DFT results

We ran rev-vdW-DF2 on the neutral gallium vacancy in monoclinic nickel gallium sulfide (No. 12) (28-atom cell) (remark: doubtful) and found that its mean outward shift of the defect site's first shell of neighbours is -0.252 Å and its largest shift of a host atom is 0.383 Å.
When a (0001)-oriented surface of hexagonal PbTi3 (No. 194) (4.7 Å film) is calculated with DFT (r2SCAN), the density of states within about 0.2 eV of the Fermi level is 1.910 states/eV per atom.
When MoSeTe (P-3m1) is calculated with HSE06@PBE, the computed smallest direct gap is 1.764 eV.
When a 2D slab of ordered WSe0.5Te1.5 is calculated with DFT (LDA) (remark: doubtful), the electron affinity is 4.64 eV.
We ran PBE+D3(BJ) on a 2D slab of monoclinic WSTe (No. 8) (2 layers) and found that its cleavage energy is 0.54 J/m2.
We ran revPBE on a (10-11)-oriented surface of 3R-calcium disilicide (16.1 Å film) and found that its work function is 3.63 eV.
When monoclinic ordered Mg0.25Cd0.25Zn0.5O (No. 8) is calculated with MACE-MPA-0 (machine-learned potential), the lowest optical phonon at the zone centre (negative if imaginary) is 66.57 cm⁻¹.
When a (100)-oriented surface of orthorhombic AuCoGeSi (No. 31) (7.1 Å film) is calculated with RPBE, the work function is 4.37 eV.